At the HSE06 ΔSCF on r²SCAN+rVV10 geometries level, a C atom (bonded to O and 2 C; one of 2 alike) of intact adsorbed acetylacetone (enol) on pristine α-Al2O3(1-102) (adsorption density 0.82 nm⁻²) (remark: at best metastable, as a reacted form is lower; less sure, as electrons probably drifted into a level that the hole pulls down) shows a C 1s BE (vs. E_vac of the adsorbate-free surface, one-point calibration to experiment) of 293.39 eV.